With r2SCAN, we obtain for nickel monoaluminide in Pm$\bar{3}$m, no. 221 (in tension along [221], other stresses relaxed) (remark: past the first instability in r2SCAN) a length of the most stretched Ni–Al bond at 10% tensile strain of 2.689 Å, a length of the most stretched Ni–Al bond at 12.5% tensile strain of 2.746 Å, a length of the most stretched Ni–Al bond at 15% tensile strain of 2.805 Å, a length of the most stretched Ni–Al bond at 17.5% tensile strain of 2.864 Å, a length of the most stretched Ni–Al bond at 20% tensile strain of 2.926 Å and a length of the most stretched Ni–Al bond at 22.5% tensile strain of 2.988 Å.